At the r2SCAN level, Y8CuAl3 (P63mc) shows a field gradient Vzz (Cu) of 2.61 ×10²¹ V/m², a field gradient's asymmetry (Cu) of 0.00, a quadrupole coupling size (Cu) of 13.9 MHz, a highest NQR line (Cu) of 6.93 MHz, a field gradient Vzz (Al) of 0.90 ×10²¹ V/m² and a field gradient's asymmetry (Al) of 0.76.
At the r2SCAN+rVV10 level, 1T-CrTe2 (#164) shows a field gradient Vzz (Cr) of -0.35 ×10²¹ V/m², a field gradient's asymmetry (Cr) of 0.00, a quadrupole coupling size (Cr) of 1.29 MHz, a highest NQR line (Cr) of 0.643 MHz, a field gradient Vzz (Te) of -3.56 ×10²¹ V/m² and a field gradient's asymmetry (Te) of 0.00.